First-principles data

r²SCAN+rVV10 predicts that Ni3Sn4(001) [C2/m]/NiO(100) [Fm-3m] has a shortest nearest-neighbour distance across the interface of 2.06 angstrom and an interfacial dipole shift of 1.00 eV. r²SCAN+rVV10 predicts that P63/mmc Ti3AlC2(0001) on Pnma GdAlO3(110) has a shortest nearest-neighbour distance across the interface of 1.98 angstrom and an interfacial dipole shift of 1.40 eV.